DFT results

compound  method  remark  result
crystalline WZrC2 on amorphous Al2O3 with 2 O/nm² between them  r²SCAN  a learned potential made the glass; this method failed its lab check  Φm,eff 4.791 eV
crystalline AlMg on amorphous Al2O3  r²SCAN  a learned potential made the glass; this method failed its lab check  Φm,eff 3.280 eV
Lu3W on amorphous SiO2  r²SCAN  a learned potential made the glass  Φm,eff 3.253 eV; work function of the metal surface exposed by separating the interface 2.948 eV; work per unit area to separate the interface without relaxation 3.173 J m⁻²
HfO₂–crystalline Ta interface, interfacial oxygen 4.5 nm⁻²  r²SCAN  a learned potential made the glass; this method failed its lab check  Φm,eff 3.696 eV
crystalline Y on amorphous HfSiO4 with 4.5 O/nm² between them  r²SCAN  a learned potential made the glass; this method failed its lab check  Φm,eff 3.489 eV
HfO₂–largely disordered W₃La interface  r²SCAN  a learned potential made the glass; this method failed its lab check  Φm,eff 3.493 eV
SiO₂–Mo₃Sc interface  r²SCAN  a learned potential made the glass  Φm,eff 3.659 eV; work function of the metal surface exposed by separating the interface 3.127 eV
HfO₂–crystalline Au₃Ta interface  r²SCAN  a learned potential made the glass; this method failed its lab check  Φm,eff 4.404 eV